Relaxed structures from a DFT study of interstitial Ta in Mg3CdTe4 (P-43m)

They can include metastable forms and reference structures, such as a clean host or a free molecule. Learned potentials proposed many of the starting structures, and made any amorphous part.

A periodic cell (Cd6Mg18TaTe24, charge +3, net moment 2 μB), relaxed in r2SCAN+rVV10 with forces of up to 0.11 eV/Å left:
49
Lattice="6.4584 -6.4584 6.4584 6.4584 -6.4584 -6.4584 6.4584 12.9167 0" pbc="T T T"
Te 8.281 -4.848 -4.887
Te 8.07 1.642 -4.82
Te 11.354 4.89 -4.773
Mg 6.434 -3.275 -3.282
Mg 9.718 -0.007 -3.31
Mg 12.861 3.168 -3.211
Mg 6.464 3.262 -3.205
Mg 9.728 6.504 -3.201
Mg 9.449 -6.596 -3.012
Mg 13.074 -3.01 -3.005
Te 11.306 -4.85 -1.825
Te 8.239 -1.792 -1.788
Te 8.119 4.826 -1.679
Te 11.328 -11.203 -1.623
Te 4.873 -4.796 -1.583
Te 11.232 1.555 -1.616
Te 14.678 -1.51 -1.49
Te 4.836 1.621 -1.459
Te 14.438 4.689 -1.497
Cd 6.669 -0.248 -0.26
Mg 3.065 3.426 -0.182
Mg 9.65 3.235 -0.056
Cd 6.559 6.496 -0.093
Cd 12.928 -6.45 0.016
Mg 9.72 -3.291 0.009
Mg 9.63 9.694 -0.038
Mg 16.211 -3.197 0.098
Cd 12.913 0.041 0.082
Mg 16.156 3.192 0.085
Cd 12.838 6.405 0.087
Te 11.3 -8.047 1.643
Te 8.089 -4.832 1.624
Te 11.252 -1.661 1.635
Te 4.778 -1.408 1.596
Ta 4.855 1.6 1.579
Te 7.853 1.638 1.593
Te 4.897 4.642 1.574
Te 14.545 1.638 1.707
Te 11.193 4.756 1.674
Te 8.092 8.095 1.651
Mg 6.436 -3.206 3.162
Mg 9.691 0.042 3.185
Mg 9.739 6.516 3.243
Mg 9.652 -6.467 3.255
Mg 12.863 3.197 3.25
Te 7.991 -1.518 4.689
Te 14.538 4.802 4.784
Te 11.228 1.611 4.866
Cd 12.904 6.403 6.358

A periodic cell (Cd6Mg18TaTe24, charge +1, net moment 2 μB), relaxed in r2SCAN+rVV10:
49
Lattice="6.4584 -6.4584 6.4584 6.4584 -6.4584 -6.4584 6.4584 12.9167 0" pbc="T T T"
Te 8.293 -4.852 -4.872
Te 8.085 1.618 -4.832
Te 11.374 4.867 -4.803
Mg 6.498 -3.273 -3.306
Mg 9.724 -0.073 -3.325
Mg 6.456 3.231 -3.221
Mg 12.893 3.168 -3.216
Mg 9.737 6.477 -3.228
Mg 9.474 -6.633 -3.043
Mg 13.11 -3.042 -3.04
Te 11.281 -4.827 -1.861
Te 8.162 -1.719 -1.736
Te 8.131 4.813 -1.696
Te 11.344 -11.235 -1.605
Te 4.868 -4.796 -1.631
Te 11.225 1.57 -1.649
Te 4.711 1.75 -1.599
Te 14.408 4.715 -1.465
Te 14.639 -1.495 -1.446
Cd 6.576 -0.157 -0.164
Mg 3.078 3.408 -0.175
Mg 9.715 -3.275 -0.057
Cd 12.863 -6.383 -0.043
Cd 0.086 -0.009 -0.047
Mg 9.643 3.219 -0.025
Cd 6.512 6.396 -0.044
Mg 9.656 9.687 -0.017
Mg 9.711 -9.709 0.066
Mg 16.209 -3.216 0.076
Cd 12.869 0.076 0.097
Cd 12.817 6.453 0.098
Ta 4.973 1.468 1.46
Te 11.315 -8.051 1.633
Te 8.096 -4.815 1.606
Te 11.249 -1.666 1.622
Te 4.898 4.625 1.582
Te 8.086 8.056 1.634
Te 4.646 -1.574 1.732
Te 14.551 1.654 1.706
Te 8.014 1.76 1.73
Te 11.198 4.786 1.686
Mg 9.677 -6.445 3.237
Mg 6.431 -3.196 3.166
Mg 9.678 0.038 3.188
Mg 12.869 3.214 3.263
Mg 9.715 6.507 3.283
Te 7.978 -1.509 4.722
Te 14.563 4.801 4.777
Te 11.264 1.594 4.869

A periodic cell (Cd6Mg18TaTe24, charge +1, net moment 4 μB), relaxed in r2SCAN+rVV10:
49
Lattice="6.4584 -6.4584 6.4584 6.4584 -6.4584 -6.4584 6.4584 12.9167 0" pbc="T T T"
Te 8.296 -4.846 -4.935
Te 11.354 4.889 -4.83
Te 8.225 1.632 -4.721
Mg 9.838 -0.093 -3.267
Mg 6.559 -3.358 -3.244
Mg 12.952 3.254 -3.241
Mg 9.739 6.506 -3.25
Mg 9.817 -6.299 -2.963
Mg 12.777 -3.382 -2.966
Te 4.781 1.674 -1.77
Te 8.269 -1.789 -1.708
Te 11.321 1.615 -1.659
Te 8.141 4.842 -1.699
Te 8.123 -8.059 -1.63
Te 4.868 -4.824 -1.604
Te 14.522 -1.681 -1.624
Te 17.706 1.634 -1.639
Te 11.257 -4.798 -1.155
Cd 6.587 -0.168 -0.347
Mg 3.082 3.403 -0.29
Mg 9.645 3.201 -0.067
Cd 6.519 6.426 -0.052
Mg 16.179 -3.178 0.043
Cd 12.948 0.012 -0.005
Mg 16.136 3.229 0.008
Cd 12.868 6.378 0.024
Mg 9.656 9.7 -0.032
Cd 12.962 -6.483 0.294
Mg 9.615 -3.177 0.321
Ta 4.871 1.581 1.288
Te 4.891 4.62 1.527
Te 4.736 -1.449 1.568
Te 14.555 1.638 1.636
Te 7.898 1.672 1.558
Te 11.219 4.743 1.631
Te 8.1 8.075 1.626
Te 11.31 -8.214 1.731
Te 7.929 -4.836 1.729
Te 11.262 -1.481 1.729
Mg 9.631 -6.506 3.166
Mg 12.951 -3.165 3.166
Mg 6.306 -3.146 3.211
Mg 9.588 0.135 3.233
Mg 12.873 3.173 3.221
Mg 9.665 6.413 3.23
Te 7.899 -1.463 4.744
Te 14.532 4.78 4.766
Te 11.251 1.627 4.877
Cd 6.512 -6.459 6.377

A periodic cell (Cd6Mg18TaTe24, charge -1, net moment 2 μB), relaxed in r2SCAN+rVV10 with forces of up to 0.19 eV/Å left:
49
Lattice="6.4584 -6.4584 6.4584 6.4584 -6.4584 -6.4584 6.4584 12.9167 0" pbc="T T T"
Te 11.33 4.793 -4.868
Te 8.14 1.702 -4.835
Te 7.862 -4.75 -4.735
Ta 10.18 -3.513 -3.549
Mg 9.757 -6.56 -3.391
Mg 9.71 6.409 -3.296
Mg 6.198 -3.159 -3.179
Mg 9.707 0.04 -3.246
Mg 12.901 3.194 -3.237
Te 8.264 -1.857 -1.871
Te 14.598 -1.699 -1.679
Te 4.994 1.424 -1.745
Te 8.185 4.719 -1.702
Te 14.551 4.812 -1.724
Te 11.338 1.583 -1.631
Te 11.203 8.013 -1.604
Te 11.139 -5.096 -1.38
Mg 16.223 -3.266 -0.054
Cd 0.094 -0.081 -0.071
Mg 3.336 2.99 -0.132
Mg 16.136 3.233 -0.071
Cd 6.716 6.443 -0.059
Cd 6.532 -6.46 -0.047
Cd 13.179 -6.546 -0.003
Mg 9.695 -3.23 0.047
Cd 12.993 -0.065 -0.042
Mg 9.752 3.17 0.017
Mg 9.682 9.671 0.015
Cd 5.318 1.229 1.233
Te 4.636 5.091 1.296
Te 11.255 -8.043 1.508
Te 4.929 -1.707 1.488
Te 8.04 -4.799 1.642
Te 11.325 -1.628 1.613
Te 8.243 1.569 1.624
Te 14.585 1.616 1.592
Te 11.345 4.822 1.597
Te 8.155 8.084 1.696
Mg 9.701 -6.428 3.14
Mg 6.491 3.187 3.15
Mg 12.881 -3.259 3.209
Mg 6.385 -3.23 3.221
Mg 12.931 3.191 3.186
Mg 9.754 6.41 3.236
Mg 9.746 -0.03 3.256
Te 8.16 -8.144 4.735
Te 8.168 -1.774 4.765
Te 11.394 1.582 4.833
Te 11.302 8.05 4.844

A periodic cell (Cd6Mg18TaTe24, charge -1, net moment 4 μB), relaxed in r2SCAN+rVV10 with forces of up to 0.14 eV/Å left:
49
Lattice="6.4584 -6.4584 6.4584 6.4584 -6.4584 -6.4584 6.4584 12.9167 0" pbc="T T T"
Te 7.905 -4.963 -4.898
Te 11.286 4.731 -4.859
Te 8.103 1.6 -4.826
Ta 10.077 -3.45 -3.567
Mg 9.771 -6.491 -3.295
Mg 6.455 -3.29 -3.25
Mg 9.743 6.428 -3.294
Mg 9.706 -0.058 -3.245
Mg 12.946 3.188 -3.24
Te 8.119 -8.097 -1.685
Te 8.205 -1.802 -1.748
Te 4.923 1.521 -1.701
Te 11.32 1.588 -1.661
Te 8.197 4.726 -1.737
Te 14.598 -1.664 -1.648
Te 11.271 8.048 -1.646
Te 11.36 -4.932 -1.41
Cd 6.733 6.514 -0.195
Mg 3.28 3.111 -0.066
Cd 6.501 -6.466 -0.045
Mg 9.716 -3.252 0.029
Mg 16.15 -3.322 -0.032
Mg 3.288 -3.207 -0.005
Cd 12.945 -0.047 -0.036
Mg 9.737 3.167 -0.002
Mg 16.143 3.212 -0.046
Cd 13.068 -6.679 0.101
Cd 5.294 1.261 1.235
Te 4.859 5.097 1.404
Te 4.916 -1.662 1.549
Te 11.254 -8.162 1.635
Te 8.082 -4.846 1.63
Te 11.305 -1.619 1.631
Te 8.193 1.621 1.628
Te 14.581 1.596 1.594
Te 11.323 4.812 1.59
Te 8.163 8.094 1.621
Mg 9.715 -6.441 3.201
Mg 12.881 -3.275 3.194
Mg 6.447 -3.226 3.183
Mg 9.703 -0.004 3.228
Mg 6.49 3.243 3.182
Mg 12.938 3.198 3.163
Mg 9.716 6.412 3.197
Te 14.594 4.765 4.749
Te 8.145 -1.717 4.781
Te 11.351 1.613 4.793
Te 11.277 8.079 4.777
Cd 12.823 6.288 6.293

A periodic cell (Cd6Mg18TaTe24, charge -3), relaxed in r2SCAN+rVV10 with forces of up to 0.11 eV/Å left:
49
Lattice="6.4584 -6.4584 6.4584 6.4584 -6.4584 -6.4584 6.4584 12.9167 0" pbc="T T T"
Te 11.196 -1.67 -4.796
Te 8.129 1.706 -4.774
Te 11.35 4.947 -4.797
Te 8.189 -5.148 -4.589
Mg 6.494 -3.421 -3.382
Mg 12.875 3.248 -3.283
Mg 9.696 0.028 -3.209
Mg 6.431 3.277 -3.173
Mg 9.727 6.329 -3.138
Mg 9.66 -6.449 -2.679
Te 8.141 -1.768 -1.788
Te 14.564 -1.668 -1.605
Te 11.28 1.641 -1.589
Te 11.264 8.079 -1.6
Te 8.097 4.825 -1.524
Te 11.389 -4.686 -1.432
Te 14.434 4.677 -1.413
Cd 5.431 -1.225 -1.308
Te 5.344 1.853 -1.195
Te 7.535 11.078 -1.159
Ta 3.217 0.004 -0.321
Mg 3.278 -2.999 -0.07
Mg 3.145 2.993 -0.068
Cd 13.017 -6.437 0.045
Cd 12.93 -0.014 -0.004
Mg 9.667 -3.13 0.062
Mg 16.263 -3.136 0.108
Mg 9.582 3.11 0.12
Mg 16.18 3.128 0.062
Cd 6.453 6.444 0.128
Cd 12.805 6.428 0.064
Te 11.306 -8.106 1.584
Te 8.061 -4.795 1.585
Te 8.014 1.472 1.642
Te 11.266 -1.558 1.705
Te 14.594 1.54 1.705
Te 11.256 4.725 1.7
Te 8.162 8.106 1.662
Te 4.661 -1.315 1.869
Mg 6.412 -3.006 3.046
Mg 6.503 3.185 3.155
Mg 9.683 6.421 3.244
Mg 9.659 0.116 3.301
Mg 12.981 3.165 3.298
Mg 9.702 -6.444 3.365
Te 4.769 -4.666 4.638
Te 8.106 -1.618 4.837
Te 11.291 1.612 4.92
Cd 7.482 -5.216 5.106

A periodic cell (Cd6Mg18TaTe24, charge -3, net moment 2 μB), relaxed in r2SCAN+rVV10 with forces of up to 0.10 eV/Å left:
49
Lattice="6.4584 -6.4584 6.4584 6.4584 -6.4584 -6.4584 6.4584 12.9167 0" pbc="T T T"
Te 11.221 -1.629 -4.763
Te 8.121 1.697 -4.762
Te 11.343 4.972 -4.805
Te 8.184 -5.133 -4.616
Mg 6.496 -3.43 -3.405
Mg 12.864 3.263 -3.299
Mg 9.7 0.045 -3.189
Mg 6.387 3.22 -3.153
Mg 9.703 6.333 -3.144
Mg 9.673 -6.456 -2.727
Te 8.14 -1.765 -1.803
Te 14.558 -1.68 -1.581
Te 11.287 1.661 -1.578
Te 11.243 8.093 -1.607
Te 11.392 -4.693 -1.454
Te 8.084 4.805 -1.537
Cd 5.407 -1.247 -1.41
Te 14.437 4.685 -1.439
Te 5.304 1.887 -1.09
Te 7.585 11.02 -1.062
Ta 3.216 -0.003 -0.386
Cd 13.032 -6.436 0.021
Mg 9.67 -3.127 0.041
Cd 12.927 -0.008 0.01
Cd 12.795 6.431 0.029
Mg 3.31 -3.068 0.068
Mg 16.26 -3.142 0.13
Mg 3.124 3.048 0.067
Mg 9.582 3.119 0.132
Mg 16.169 3.124 0.051
Cd 6.457 6.446 0.106
Te 11.321 -8.117 1.544
Te 8.047 -4.786 1.539
Te 8.025 1.465 1.644
Te 11.268 -1.573 1.708
Te 14.575 1.562 1.717
Te 11.259 4.747 1.699
Te 8.145 8.064 1.699
Te 4.689 -1.331 1.837
Mg 6.42 -3.004 3.036
Mg 6.515 3.182 3.152
Mg 9.697 -6.434 3.313
Mg 9.678 0.114 3.305
Mg 12.999 3.23 3.312
Mg 9.681 6.402 3.272
Te 4.765 -4.669 4.631
Te 8.13 -1.635 4.844
Te 11.302 1.636 4.916
Cd 7.485 -5.227 5.039

A periodic cell (Cd6Mg18TaTe24, charge +5), relaxed in r2SCAN+rVV10 with forces of up to 0.31 eV/Å left:
49
Lattice="6.4584 -6.4584 6.4584 6.4584 -6.4584 -6.4584 6.4584 12.9167 0" pbc="T T T"
Te 8.151 -4.768 -4.8
Te 11.228 -1.683 -4.8
Te 11.263 4.822 -4.737
Ta 9.689 -3.225 -3.262
Mg 9.666 -6.787 -3.237
Mg 6.101 -3.272 -3.234
Mg 9.708 0.337 -3.241
Mg 12.915 3.231 -3.225
Mg 9.631 6.448 -3.22
Te 11.236 -4.759 -1.736
Te 8.141 -1.692 -1.741
Te 4.858 1.569 -1.737
Te 11.281 -11.224 -1.61
Te 14.614 -1.566 -1.583
Te 11.34 1.657 -1.585
Te 8.102 4.762 -1.614
Te 14.5 4.797 -1.586
Te 11.228 8.02 -1.574
Te 8.127 11.238 -1.615
Mg 3.233 3.231 -0.343
Cd 6.84 6.827 -0.339
Mg 16.184 -3.175 0.025
Cd 12.984 0.049 0.016
Mg 16.052 3.154 0.005
Mg 9.787 3.302 0.003
Cd 12.866 6.406 0.019
Mg 9.649 9.63 0.023
Cd 13.227 -6.8 0.34
Mg 9.689 -3.222 0.274
Cd 6.152 0.334 0.339
Te 11.164 -8.076 1.588
Te 8.05 -4.869 1.615
Te 14.494 -4.733 1.597
Te 4.87 -1.722 1.598
Te 11.329 -1.579 1.617
Te 8.209 1.619 1.586
Te 14.533 1.631 1.692
Te 11.297 4.835 1.691
Te 8.109 8.096 1.72
Mg 9.589 -6.477 3.229
Mg 6.473 -3.303 3.229
Mg 12.895 -3.155 3.234
Mg 9.78 0.02 3.231
Mg 12.908 3.227 3.229
Mg 6.814 3.273 3.219
Mg 9.744 6.476 3.236
Te 8.056 -1.576 4.72
Te 11.249 1.669 4.854
Cd 12.543 6.081 6.117

A periodic cell (Cd6Mg18TaTe24, charge -2, net moment 1 μB), relaxed in r2SCAN+rVV10 with forces of up to 0.13 eV/Å left:
49
Lattice="6.4584 -6.4584 6.4584 6.4584 -6.4584 -6.4584 6.4584 12.9167 0" pbc="T T T"
Te 11.22 -1.626 -4.759
Te 11.374 4.979 -4.827
Te 8.11 1.699 -4.738
Te 8.262 -5.116 -4.645
Mg 6.511 -3.435 -3.436
Mg 12.851 3.257 -3.293
Mg 9.695 0.044 -3.173
Mg 6.419 3.271 -3.153
Mg 9.72 6.315 -3.152
Mg 9.682 -6.459 -2.696
Te 8.128 -1.79 -1.804
Te 14.551 -1.669 -1.57
Te 11.286 1.655 -1.567
Te 11.291 8.076 -1.628
Te 8.101 4.806 -1.515
Te 11.392 -4.691 -1.45
Cd 5.399 -1.292 -1.408
Te 14.439 4.684 -1.445
Te 5.245 1.857 -1.149
Te 7.653 11.046 -1.135
Ta 3.217 -0.006 -0.374
Cd 13.017 -6.42 0.044
Mg 3.301 -3.156 0.027
Cd 12.923 -0.006 0.031
Mg 3.137 3.141 0.017
Cd 12.816 6.414 0.049
Mg 9.674 -3.129 0.053
Mg 16.16 3.127 0.059
Cd 6.457 6.447 0.113
Mg 16.238 -3.127 0.151
Mg 9.599 3.113 0.153
Te 11.309 -8.111 1.566
Te 8.06 -4.798 1.566
Te 8 1.468 1.63
Te 11.254 -1.567 1.727
Te 14.586 1.556 1.732
Te 11.27 4.749 1.723
Te 8.144 8.064 1.703
Te 4.639 -1.342 1.805
Mg 6.406 -3.011 3.01
Mg 6.522 3.191 3.162
Mg 9.688 -6.445 3.314
Mg 9.663 0.136 3.298
Mg 12.959 3.173 3.308
Mg 9.681 6.402 3.287
Te 4.774 -4.649 4.629
Te 8.082 -1.614 4.818
Te 11.279 1.637 4.946
Cd 7.487 -5.189 5.054

A periodic cell (Cd6Mg18TaTe24, net moment 1 μB), relaxed in r2SCAN+rVV10 with forces of up to 0.22 eV/Å left:
49
Lattice="6.4584 -6.4584 6.4584 6.4584 -6.4584 -6.4584 6.4584 12.9167 0" pbc="T T T"
Te 11.323 4.803 -4.853
Te 7.797 -4.936 -4.749
Te 11.36 -1.351 -4.734
Ta 10.021 -3.59 -3.698
Mg 9.843 -6.584 -3.376
Mg 12.957 3.229 -3.25
Mg 9.709 6.43 -3.28
Mg 6.261 -3.204 -3.196
Mg 9.651 0.214 -3.183
Te 8.328 -1.873 -1.917
Te 5.041 1.417 -1.786
Te 8.172 -8.091 -1.709
Te 1.73 -1.724 -1.699
Te 14.567 -1.686 -1.686
Te 8.165 4.726 -1.706
Te 11.33 1.714 -1.596
Te 11.222 8.032 -1.604
Te 11.248 -4.764 -1.43
Cd 6.594 6.437 -0.18
Cd 13.05 -6.608 -0.076
Cd 6.522 -6.483 -0.084
Cd 12.945 -0.033 -0.081
Mg 3.451 2.997 -0.115
Mg 16.183 -3.219 -0.03
Mg 16.131 3.189 -0.04
Mg 9.73 3.247 0.068
Mg 9.686 9.629 0.062
Mg 9.635 -3.152 0.189
Cd 5.298 1.16 1.179
Te 11.258 -8.09 1.528
Te 14.536 -4.803 1.523
Te 4.984 -1.758 1.507
Te 8.194 1.509 1.54
Te 14.566 1.589 1.591
Te 11.354 4.849 1.629
Te 8.071 8.026 1.634
Te 8.053 -4.866 1.653
Te 11.327 -1.556 1.662
Mg 6.58 3.117 3.122
Mg 9.718 -6.463 3.172
Mg 12.906 -3.259 3.16
Mg 12.947 3.189 3.183
Mg 9.706 6.424 3.207
Mg 6.466 -3.26 3.254
Mg 9.703 0.006 3.272
Te 8.233 -1.782 4.828
Te 11.322 1.641 4.821
Te 11.278 8.055 4.81
Cd 12.904 6.293 6.26

A periodic cell (Cd6Mg18TaTe24, net moment 3 μB), relaxed in r2SCAN+rVV10 with forces of up to 0.19 eV/Å left:
49
Lattice="6.4584 -6.4584 6.4584 6.4584 -6.4584 -6.4584 6.4584 12.9167 0" pbc="T T T"
Te 11.308 4.779 -4.853
Te 7.869 -4.831 -4.848
Te 8.127 1.666 -4.836
Ta 10.075 -3.554 -3.576
Mg 9.812 -6.581 -3.334
Mg 9.714 6.429 -3.287
Mg 6.273 -3.221 -3.218
Mg 9.718 0.062 -3.217
Mg 12.928 3.201 -3.237
Te 8.262 -1.86 -1.865
Te 8.118 -8.09 -1.708
Te 14.565 -1.673 -1.667
Te 4.992 1.453 -1.734
Te 8.169 4.739 -1.708
Te 11.328 1.63 -1.615
Te 11.236 8.026 -1.615
Te 11.31 -4.968 -1.422
Mg 3.384 3.074 -0.152
Cd 6.698 6.526 -0.171
Mg 16.133 3.218 -0.061
Cd 6.511 -6.476 -0.043
Mg 16.177 -3.255 -0.043
Cd 12.964 -0.032 -0.028
Mg 9.723 3.203 0.025
Mg 9.704 9.666 0.021
Cd 13.162 -6.646 0.095
Mg 9.71 -3.236 0.06
Cd 5.293 1.188 1.193
Te 4.95 -1.712 1.504
Te 4.817 5.043 1.47
Te 11.235 -8.078 1.557
Te 8.07 -4.829 1.628
Te 11.308 -1.609 1.623
Te 8.174 1.572 1.588
Te 14.583 1.615 1.599
Te 11.334 4.817 1.609
Te 8.133 8.069 1.662
Mg 9.691 -6.434 3.187
Mg 6.442 -3.242 3.212
Mg 12.884 -3.246 3.198
Mg 9.702 -0.008 3.221
Mg 6.526 3.168 3.175
Mg 12.933 3.192 3.185
Mg 9.727 6.405 3.217
Te 8.154 -8.156 4.76
Te 8.177 -1.74 4.782
Te 11.325 1.607 4.807
Te 11.288 8.069 4.807
Cd 12.877 6.303 6.302

A periodic cell (Cd6Mg18TaTe24, charge +2, net moment 3 μB), relaxed in r2SCAN+rVV10:
49
Lattice="6.4584 -6.4584 6.4584 6.4584 -6.4584 -6.4584 6.4584 12.9167 0" pbc="T T T"
Te 8.249 -4.837 -4.866
Te 8.077 1.63 -4.827
Te 11.355 4.875 -4.794
Mg 6.458 -3.261 -3.283
Mg 9.712 -0.03 -3.3
Mg 6.466 3.239 -3.205
Mg 12.876 3.174 -3.215
Mg 9.731 6.492 -3.219
Mg 9.487 -6.61 -3.061
Mg 13.091 -3.056 -3.059
Te 11.283 -4.829 -1.811
Te 8.181 -1.737 -1.735
Te 8.124 4.822 -1.683
Te 11.332 -11.221 -1.618
Te 4.866 -4.798 -1.607
Te 11.239 1.566 -1.628
Te 14.653 -1.525 -1.499
Te 4.803 1.651 -1.505
Te 14.442 4.715 -1.505
Cd 6.609 -0.185 -0.175
Mg 3.079 3.407 -0.157
Cd 6.532 6.446 -0.059
Cd 12.901 -6.424 -0.017
Mg 9.708 -3.275 -0.011
Mg 9.654 3.229 -0.045
Mg 9.641 9.691 -0.035
Mg 16.205 -3.21 0.079
Cd 12.901 0.038 0.075
Mg 16.16 3.202 0.068
Cd 12.84 6.43 0.08
Te 11.304 -8.049 1.635
Te 8.095 -4.829 1.623
Te 11.261 -1.67 1.635
Te 4.749 -1.492 1.623
Ta 4.859 1.595 1.581
Te 7.943 1.661 1.623
Te 4.883 4.671 1.593
Te 8.092 8.084 1.644
Te 14.546 1.641 1.693
Te 11.205 4.775 1.671
Mg 6.436 -3.205 3.163
Mg 9.69 0.03 3.184
Mg 12.867 3.2 3.248
Mg 9.667 -6.463 3.252
Mg 9.729 6.509 3.255
Te 7.998 -1.529 4.709
Te 14.542 4.802 4.781
Te 11.246 1.6 4.862
Cd 6.494 -6.484 6.392

A periodic cell (Cd6Mg18TaTe24, charge +4, net moment 1 μB), relaxed in r2SCAN+rVV10 with forces of up to 0.26 eV/Å left:
49
Lattice="6.4584 -6.4584 6.4584 6.4584 -6.4584 -6.4584 6.4584 12.9167 0" pbc="T T T"
Te 8.121 -4.787 -4.83
Te 11.252 -1.667 -4.829
Te 11.268 4.818 -4.752
Ta 9.687 -3.228 -3.255
Mg 9.673 -6.685 -3.228
Mg 6.198 -3.268 -3.226
Mg 9.704 0.232 -3.23
Mg 12.916 3.231 -3.214
Mg 9.644 6.453 -3.223
Te 11.266 -4.78 -1.686
Te 8.11 -1.674 -1.688
Te 4.849 1.582 -1.721
Te 11.276 -11.228 -1.623
Te 14.605 -1.578 -1.598
Te 11.323 1.649 -1.602
Te 8.105 4.767 -1.628
Te 14.517 4.807 -1.602
Te 11.236 8.034 -1.59
Te 8.125 11.24 -1.627
Mg 3.232 3.229 -0.281
Cd 6.796 6.785 -0.308
Mg 16.168 -3.186 0.021
Cd 12.966 0.036 0.006
Mg 16.065 3.171 0.003
Mg 9.771 3.284 0.002
Cd 12.88 6.419 0.008
Mg 9.666 9.643 0.018
Mg 9.689 -3.224 0.225
Cd 13.182 -6.756 0.306
Cd 6.197 0.293 0.303
Te 11.182 -8.092 1.611
Te 8.057 -4.862 1.621
Te 14.517 -4.754 1.62
Te 4.855 -1.703 1.619
Te 11.318 -1.587 1.623
Te 8.192 1.636 1.612
Te 14.534 1.626 1.678
Te 11.296 4.838 1.674
Te 8.107 8.102 1.706
Mg 9.609 -6.47 3.224
Mg 6.476 -3.285 3.225
Mg 12.894 -3.171 3.227
Mg 9.762 0.015 3.227
Mg 12.909 3.228 3.219
Mg 6.717 3.27 3.229
Mg 9.733 6.469 3.233
Te 8.066 -1.585 4.74
Te 11.25 1.671 4.841
Cd 12.586 6.125 6.148

A periodic cell (Cd6Mg18TaTe24, charge +4, net moment 1 μB), relaxed in r2SCAN+rVV10 with forces of up to 0.15 eV/Å left:
49
Lattice="6.4584 -6.4584 6.4584 6.4584 -6.4584 -6.4584 6.4584 12.9167 0" pbc="T T T"
Te 8.089 -4.86 -4.753
Te 11.201 -1.662 -4.831
Te 8.071 1.559 -4.797
Te 11.342 4.867 -4.787
Mg 9.662 -6.477 -3.185
Mg 6.475 -3.255 -3.209
Mg 12.646 -3.317 -3.217
Mg 9.635 -0.052 -3.204
Mg 6.497 3.143 -3.191
Mg 12.917 3.254 -3.207
Mg 9.795 6.465 -3.17
Te 14.572 -1.725 -1.695
Te 11.329 1.549 -1.695
Te 8.096 4.844 -1.683
Te 4.816 -4.792 -1.56
Te 8.149 -1.707 -1.588
Te 1.725 -1.584 -1.554
Te 4.838 1.658 -1.585
Te 14.582 4.739 -1.602
Te 11.241 -4.894 -1.541
Cd 6.819 -6.162 -0.274
Cd 6.164 -0.35 -0.265
Mg 9.691 3.172 -0.247
Mg 9.79 -9.668 0.02
Cd 12.897 -6.528 0.026
Cd 0.054 0.026 0.022
Mg 3.157 3.142 0.031
Mg 9.692 -3.271 0.083
Mg 3.266 -3.199 0.083
Mg 16.105 -3.183 0.3
Cd 12.678 0.269 0.333
Cd 6.719 6.159 0.304
Te 14.682 1.603 1.644
Te 11.321 -8.118 1.69
Te 8.133 -4.843 1.74
Te 11.336 -1.701 1.688
Te 8.158 1.63 1.694
Te 11.263 4.692 1.677
Te 8.081 8.121 1.656
Te 4.834 -1.649 1.752
Mg 9.73 6.622 3.242
Mg 9.769 -6.475 3.253
Mg 6.487 -3.247 3.271
Mg 9.759 -0.202 3.347
Ta 9.708 3.166 3.263
Mg 13.24 3.253 3.27
Te 4.875 -4.84 4.862
Te 8.088 -1.668 4.881
Te 11.321 1.721 4.878

A periodic cell (Cd6Mg18TaTe24, charge +1, net moment 2 μB), relaxed in r2SCAN+rVV10 with forces of up to 0.10 eV/Å left:
49
Lattice="6.4584 -6.4584 6.4584 6.4584 -6.4584 -6.4584 6.4584 12.9167 0" pbc="T T T"
Te 8.098 -4.844 -4.793
Te 8.063 1.596 -4.788
Te 11.341 4.818 -4.793
Te 11.331 -1.642 -4.734
Mg 6.458 -3.161 -3.287
Mg 9.684 6.516 -3.321
Mg 9.729 -6.465 -3.206
Mg 9.683 -0.017 -3.2
Mg 12.98 3.207 -3.193
Mg 6.521 3.278 -3.204
Te 11.313 -4.805 -1.663
Te 4.781 -4.733 -1.743
Te 11.298 1.631 -1.659
Te 8.255 -8.206 -1.578
Te 8.103 -1.666 -1.604
Te 14.623 -1.617 -1.579
Te 8.199 4.866 -1.641
Te 5.003 1.744 -1.443
Cd 6.374 -6.306 -0.176
Mg 9.897 -9.822 -0.117
Cd 12.894 -6.439 -0.029
Mg 3.24 -3.192 -0.036
Mg 9.759 -3.242 0.011
Cd 0.089 -0.076 0.004
Cd 12.922 0.027 -0.029
Mg 9.773 3.231 -0.001
Mg 16.149 -3.254 0.087
Cd 6.598 -0.006 0.117
Mg 3.25 3.267 0.093
Cd 6.561 6.376 0.096
Ta 7.969 -7.901 1.48
Te 11.135 -8.02 1.626
Te 4.853 -1.643 1.625
Te 11.331 -1.612 1.649
Te 14.527 1.82 1.587
Te 8.18 8.105 1.641
Te 8.281 -4.875 1.75
Te 8.217 1.659 1.701
Te 11.398 4.713 1.737
Mg 6.512 -3.256 3.195
Mg 9.753 6.421 3.223
Mg 9.711 -0.054 3.297
Mg 6.549 3.236 3.273
Mg 12.779 3.052 3.397
Mg 9.898 -6.267 3.453
Te 8.121 -8.09 4.646
Te 4.977 -4.939 4.771
Te 8.08 -1.674 4.869
Te 11.259 1.498 5.006
